Simulation summary

| Formula | Symmetry | Case | Functional | Remark | Surface energy [J/m²] |
|---|---|---|---|---|---|
| Nb2TiVO8 | Cmmm | (100) surface, 9.9 Å film | DFT-PBEsol | doubtful: the cell isn't fully relaxed | 0.98 |